| Compound | Symmetry | Case | experiment | Functional | Result |
|---|---|---|---|---|---|
| pyrochlore lanthanum dititanate | Fd-3m, #227 | (110) in-plane biaxial strain of +3% | unstrained La2Ti2O7 (monoclinic layered perovskite, P21): density = 5.78 g/cm³ (theoretical density from unit cell) | r²SCAN | mass density 5.473 g/cm^3; average nearest-neighbor distance 2.075 Å; min. La–1NN distance 2.277 Å; longest center-to-vertex distance in the La coordination polyhedron 2.300 Å; strain component in the direction normal to (110) -2.096 % |
| MoSnS3Se | P3m1 | - | - | rVV10 | mass density 4.928 g/cm^3; average nearest-neighbor distance 2.552 Å; a 3.562 Å; unit-cell parameter c 11.95 Å; average nearest-neighbor distance at the 6-coordinate Mo site 2.554 Å |